Simulation summary

1. InAlPSb in R3m, No. 160, on the lattice of InGaPSb: SCAN DOS within ~0.2 eV of EF 0.044 states/eV per atom
2. Pt2Ni2GeSi3 in Pm, No. 6, -2% uniaxial strain along [100]: PBEsol DOS within ~0.2 eV of EF 0.259 states/eV per atom, strain energy 4.015 meV atom⁻¹, uniaxial normal stress (compression negative) -4.447 GPa